Calculated properties

[rev-vdW-DF2] hydroxylated monoclinic HfO2(-111), with 2.3 terminal OH and 2.3 bridging OH per nm², band of the symmetric Ru-C stretch of CH bonded to two C and Ru (mixed with the bend of OH bonded to Hf and Ru; one mode per cell) at the reacting site after the step O-H* + Ru(EtCp)(dmpd) → O-Ru(EtCp)* + Hdmpd (dmpd = 2,4-dimethylpentadienyl), 1.3 nm² cell (remark: the product may have lower forms): mean length of the stretching bonds = 2.137 Å
[r2SCAN+rVV10 on rev-vdW-DF2 geometries] anatase-type TiO2 with a clean exposed (101) plane, ordered monolayer of the carboxylic acid C8H8O2 (R-COOH → RCOO* + H*, R = benzyl, H* on a surface anion), coverage 5.17 molecules nm⁻², 2 per surface cell (remark: not checked against measurements): reaction energy per molecule (from the uncoated surface and the gas, negative if favourable) = -1.58 eV